Li2PdSn (F-43m)
functional: r²SCAN
enthalpy of formation: -0.59 eV/atom

orthorhombic Ca2Mg(CO3)3 (Pnma, No. 62)
functional: r²SCAN
enthalpy of formation: -2.31 eV/atom

orthorhombic MnV5O12 (Amm2, No. 38)
functional: r2SCANh
enthalpy of formation: -2.57 eV/atom

orthorhombic Zr4O7F (Imm2, No. 44)
functional: r²SCAN
enthalpy of formation: -3.59 eV/atom